First-principles data

r2SCAN+rVV10 run on one potassium atom on an unsupported GaS monolayer with one sulfur vacancy on the upper side (remark: this method missed its lab check) finished: binding energy at the most stable site, relative to the free atom (positive = bound) = 2.34 eV, E_f at the lowest-energy site (μ_K = bulk K) = -1.42 eV, ΔE at the most stable site, relative to an adatom on the defect-free sheet = -1.06 eV
r2SCAN+rVV10 run on Si(111) whose top-layer Si atoms each carry one F, etch step (*Si)3SiF + CF3(g) → (*Si)2SiF(CF3) + *Si• (CF3• breaking the Si-Si back bond), surface unit cell of 1.15 nm² (remark: this method missed its lab check on barriers; its electronic state is in doubt; semilocal DFT tends to lower or remove radicals' barriers) finished: reverse reaction barrier with an intermediate as the initial state = 0.83 eV
optB88-vdW//rev-vdW-DF2 run on C2H6(ads) on Ru(10-15) (remark: the same calculation in rev-vdW-DF2 missed its lab check on binding energies) finished: Gibbs free energy change on adsorption (harmonic) at 200 °C and 10 Pa = 0.52 eV, Gibbs free energy change on adsorption (harmonic) at 300 °C and 10 Pa = 0.72 eV, Gibbs free energy change on adsorption (harmonic) at 400 °C and 10 Pa = 0.93 eV
HISS run on InGaZnO4 (P2/m), phosphorus replacing oxygen (P_O), ordered cation arrangement, O site bonded to 2 Ga and 2 Zn at 2.03 Å on average, net magnetization 1 μB (q = +2), 0 μB (q = +1) (remark: one charge is never the lowest (negative U); this method missed its lab check) finished: (2+/1+) level relative to the valence band maximum = 1.77 eV, (2+/1+) level's depth below the conduction band minimum = 2.27 eV
transition-state theory on ωB97M-V//r2SCAN+rVV10 with a CCSD(T) cluster correction run on α-cristobalite SiO2(101) with 4.9 single silanols per nm², reaction O-Si(nPr)Cl2* + H2O → O-Si(nPr)Cl(OH)* + HCl (co-reactant's ligand exchange; following O-H* + Si(nPr)Cl3 → O-Si(nPr)Cl2* + HCl; the grafted Si is bonded to one O of the surface), 1.63 nm² cell (remark: r2SCAN+rVV10 missed its lab check on barriers) finished: log10 of the rate constant in s⁻¹ from the adsorbed state at 300 °C = 5.9, log10 of the rate constant in s⁻¹ from the adsorbed state at 400 °C = 6.8
DFT-r2SCAN run on amorphous In-Ga-Zn oxide (In:Ga:Zn = 2:1:1), In atom (bonded to 5 O; 3.80 Å from the defect) at interstitial H (charge +1; as a hydroxyl; nearest metals In at 2.6 Å, In at 2.8 Å, Ga at 2.8 Å, In at 2.9 Å and Ga at 3.1 Å) (remark: such values missed their lab check, which had only other elements; a learned potential made the glass) finished: ¹¹⁵In C_Q = 282 MHz, EFG asymmetry parameter η = 0.09
HSE06 on r2SCAN geometries run on amorphous In-Ga-Zn oxide (In:Ga:Zn = 3:1:1), O atom (bonded to 3 In and 1 Ga; 3.45 Å from the defect) at an O vacancy (charge 0; the missing O was bonded to 2 In and 2 Zn; nearest metals In at 1.8 Å, Zn at 2.0 Å, Zn at 2.1 Å, In at 2.4 Å and Zn at 3.2 Å) (remark: such values missed their lab check; a learned potential made the glass) finished: ¹⁷O quadrupole coupling constant (C_Q) = -1.72 MHz
r2SCAN ΔSCF on r2SCAN+rVV10 geometries run on clean m-HfO2(001), surface Hf atom (bonded to 6 O; 0.8 Å below the adsorbate-free surface's top heavy atom) beside intact adsorbed acetic acid, surface coverage 0.95 nm⁻² (remark: its lab check passed, but had no case like this; the surface is metastable, as it has a lower form; its calibration, in a metal, may not carry over; at best metastable, as a reacted form is lower; a bond of the surface opens; less sure for a transition metal in a compound) finished: BE(Hf 4f7/2) relative to E_vac of the surface prior to adsorption (single-line experimental calibration) = 22.28 eV
transition-state theory on RPBE with r2SCAN+rVV10's prefactor run on Mn adatom on Mo(110) (remark: the same calculation in r2SCAN+rVV10 missed its lab check on barriers) finished: site-to-site jump frequency per path along the easiest direction at 25 °C = 1e+08 s⁻¹, site-to-site jump frequency per path along the easiest direction at 100 °C = 7.5e+08 s⁻¹, site-to-site jump frequency per path along the easiest direction at 250 °C = 7.4e+09 s⁻¹, site-to-site jump frequency per path along the easiest direction at 400 °C = 2.6e+10 s⁻¹
DFT-r2SCAN run on amorphous oxide with a metal composition of In:Ga:Zn = 1:1:2, O atom (bonded to 1 In, 1 Ga and 2 Zn; 3.41 Å from the defect) at interstitial H (charge -1; as a hydroxyl; nearest metals Zn at 2.5 Å, Zn at 2.5 Å, Zn at 2.6 Å, Ga at 2.7 Å and In at 2.8 Å) (remark: not checked against measurements; a learned potential made the glass; metals trap two of the electrons, and in HSE06 such forms are almost never as stable as charge +1; includes a lasting rearrangement of the glass; without the cell's charged background, about 0.2 eV higher per unit of positive charge; with the core hole its sign may differ) finished: O 1s binding energy shift in the initial-state approximation, relative to the O mean in the pristine film = -0.23 eV, ΔE_B(O 1s, initial state) with respect to the same site in the defect-free cell = -0.67 eV
PBEsol ΔSCF on r2SCAN+rVV10 geometries run on amorphous Al2O3 with 7.2 F per nm², surface O atom (bonded to Al, and to W of the adsorbate; level with the adsorbate-free surface's top heavy atom) beside intact adsorbed WF6, coverage 0.90 per nm² (remark: its lab check passed, but had no case like this; one small patch, and a learned potential made the glass; the surface is metastable, as it has a lower form; a bond of the surface opens; less sure, as electrons probably drifted into a level that the hole pulls down) finished: BE(O 1s) relative to E_vac of the surface prior to adsorption (single-line experimental calibration) = 538.93 eV, O 1s core-level shift with respect to the substrate line = 1.19 eV
transition-state theory on r2SCAN+rVV10 run on clean (110) surface of tungsten, (cyclopentadienyl)tris(dimethylamido)hafnium adsorbed on a full inhibitor layer of 2,2,6,6-tetramethyl-3,5-heptanedione (enol) (bound by Hthd → C11H19O2* + ½ H2; 1.3 per nm²), less one molecule per cell,, 1.48 nm² surface unit cell (remark: not checked against measurements; with estimated vibrations) finished: Arrhenius activation energy of molecular desorption at 250 °C = 2.90 eV, log10 of the desorption prefactor of the molecularly adsorbed species in s⁻¹ at 250 °C = 24.0, log10(k_des/s⁻¹) for molecular desorption at 150 °C = -10.6, log10(k_des/s⁻¹) for molecular desorption at 250 °C = -4.0, log10(k_des/s⁻¹) for molecular desorption at 350 °C = 0.5
DD-r2SCAN run on beta-Si3N4 (P63/m), As on N's site, on the N site with 3 Si neighbours at a mean 1.73 Å, net spin 0 μB at charge +2 and 1 μB at charge +1 (remark: one charge is never the lowest (negative U); such values missed their lab check) finished: vertical optical emission energy, conduction band to defect, charge +2 before capture = 2.88 eV, vertical optical ionization energy, electron to the conduction band, initial charge state +1 = 6.18 eV, E_em^vert (h⁺ capture, initial q = +1) = 0.77 eV, vertical optical ionization energy, hole to the valence band, initial charge state +2 = 4.07 eV
DFT-HSE06 run on O vacancy with added H near the amorphous HfO2/amorphous In2O3 interface, in the amorphous HfO2, 0.0 Å away from interface 1 (remark: one site in one model; one charge is only metastable; the glass itself may hold the carrier; the passivant doesn't stay bonded at the defect; includes a wider rearrangement of the stack; its depth differs with its charge; this method missed its lab check) finished: trap energy E_T − E_V for the +3/+1 transition, with respect to the a-In2O3 valence band = 2.98 eV
DFT-PBEsol run on P42/nmc-phase HfO2 whose cation sites are 12.5% In and whose O sites are 3.12% vacant, the vacancies compensating the dopant, zero external stress, random alloy modelled by one Hf28In4O62 SQS (remark: not checked against measurements; the tetragonal cell is distorted, and is tetragonal only on average) finished: shortest edge length of the pseudo-cubic unit cell = 5.074 angstrom, pseudocubic lattice parameter b_pc, with a_pc ≤ b_pc ≤ c_pc = 5.081 angstrom, longest pseudocubic lattice constant = 5.128 angstrom
r2SCAN+rVV10 run on anatase TiO2 supercell of 12 formula units with 1 Ti replaced by Zn and 1 O vacancy, lowest-energy configuration in the search, zero-stress geometry, symmetry Cm (remark: not checked against measurements) finished: normalised weight w_O at the valence band edge = 0.81, normalised weight w_Zn at the valence band edge = 0.12, normalised weight w_Ti at the valence band edge = 0.07, fraction of Ti character at the bottom of the conduction band = 0.94, fraction of O character at the bottom of the conduction band = 0.06
optB88-vdW//rev-vdW-DF2 run on the reaction Ni(CO)4* → Ni(CO)3* + CO* on Al/Ni-terminated NiAl(110) precovered with 5.3 CH3 per nm², 0.94 nm² cell (remark: the same calculation in rev-vdW-DF2 missed its lab check on clean surfaces' barriers; the layer rearranges into a lower form than its reference; counts from the reactant's rearranged layer; the top may be too high, as its layer is in a higher form than the reactant's) finished: activation barrier relative to the adsorbed reactant = 0.24 eV
DFT-r2SCAN run on amorphous oxide with a metal composition of In:Ga:Zn = 3:1:2, O atom (neighbours Ga at 1.90 Å (which has 4 O), Zn at 1.96 Å (3 O), Zn at 2.08 Å (4 O), In at 2.26 Å (5 O); 2.98 Å from the defect) at an O vacancy (charge +2; the missing O was bonded to 1 In and 2 Zn; nearest metals Zn at 2.2 Å, In at 2.6 Å, Zn at 2.9 Å, Zn at 3.2 Å and In at 3.2 Å) (remark: such values missed their lab check; a learned potential made the glass) finished: ¹⁷O quadrupole coupling constant (C_Q) = 2.51 MHz, EFG asymmetry parameter η = 0.58
DD-PBE0 on r2SCAN geometries run on Ga interstitial in a-Al2O3, net charge +1, mean of the cells (remark: not checked against measurements; a learned potential made the glass; a lower path may be missing) finished: diffusion barrier for 10 Å of travel starting at the global-minimum site = 3.72 eV
r2SCAN-D4//ωB97X-D3(BJ) run on reactant complex of the gas-phase abstraction Ru(dmpd)2 + H → Ru(CH3C(CH2)CHC(CH2)CH2)(dmpd) + H2, doublet; dmpd: 2,4-dimethylpentadienyl (remark: not checked against measurements) finished: relative enthalpy at 298 K (vs. separated reactants) = -81.9 kJ/mol
harmonic transition-state theory on optB88-vdW//rev-vdW-DF2 run on the reaction AlH(CH3)2* + ScBr3* → AlH(CH3)2Br* + ScBr2* on Al/Sc-terminated Al3Sc(111) (remark: the same calculation in rev-vdW-DF2 missed its lab check on barriers; the saddle is only one stage's, and another may be higher; DFT didn't follow the whole path) finished: log₁₀(k_1/s⁻¹), forward step, per site with θ = 1 for each adsorbed reactant, T = 200 °C = 4.4, log₁₀(k_1/s⁻¹), forward step, per site with θ = 1 for each adsorbed reactant, T = 300 °C = 5.7, log₁₀(k_1/s⁻¹), forward step, per site with θ = 1 for each adsorbed reactant, T = 400 °C = 6.7, lg(k_rev/s⁻¹) at 300 °C, site-normalised, unit coverages = 12.7
RPBE//r2SCAN+rVV10 run on H-terminated Ge(110) except at the reaction site, reaction Br* + H* → HBr(g) (recombinative desorption) at two bonded surface atoms (Ge-Br and Sn-H), surface cell area 1.36 nm² (remark: r2SCAN+rVV10 missed its lab check on barriers) finished: forward activation energy = 1.41 eV, activation energy of the reverse reaction starting from the adsorbed products = 0.27 eV, energetic span δE, max(E_j − E_i) with state j after state i, desorption included = 1.41 eV
DFT-r2SCAN run on beta-Ga2O3 (C2/m), P on Ga's site, tetrahedral Ga site, charge +2 finished: off-center displacement of P = 0.05 angstrom
LAK + Boltzmann transport with a constant relaxation time run on Ca3Ir4Si4 (I-43m), DFT-r2SCAN optimised crystal structure (remark: the same calculation in r2SCAN missed its lab check on Hall coefficients for a constant mean free path) finished: weak-field ordinary Hall coefficient at 295 K = -21.4 ×10⁻¹⁰ m³/C
DFT-r2SCAN run on amorphous In-Ga-Zn oxide (In:Ga:Zn = 2:1:2), In atom (bonded to 5 O; 3.70 Å from the defect) at an O vacancy holding one H (charge +1; as H on metal; the missing O was bonded to 1 In, 1 Ga and 1 Zn; nearest metals Ga at 1.8 Å, Zn at 1.9 Å, In at 2.2 Å, In at 3.5 Å and Ga at 3.5 Å) (remark: such values missed their lab check, which had only other elements; a learned potential made the glass) finished: ¹¹⁵In C_Q = -238 MHz, EFG asymmetry parameter η = 0.64
HSE06 + transition-state theory with a kT/h prefactor run on an O vacancy near the interface of amorphous SiO2 on amorphous InGaZnO4, 1.3 Å into the amorphous SiO2 from interface 2, total charge +1, reaction: among the atoms of Si-H-Si, a step that breaks In-O, Zn-O, Zn-O, O-Si and Si-H and forms In-O, Zn-O, Si-Si and O-H (remark: one path at one site in one model; a more direct path may be much lower; an end point may not be fully relaxed; more than one step, with one saddle converged; not checked against measurements) finished: log10 k_f (k_f in s⁻¹, ZPE-corrected) at 125 °C = -27.7, log10 k_f (k_f in s⁻¹, ZPE-corrected) at 400 °C = -10.9